Computed values

Mg$_3$Zn$_2$Cd$_3$Te$_8$ (Pm, No. 6)
functional: PBE
electron effective mass: 0.10 m_e